First-principles data

At the r²SCAN level, ZnBeGe2N4 (Pc) (temperature: 300) shows a lattice thermal conductivity along the c axis at 300 K (BTE, r2SCAN) of 46.08 W/mK.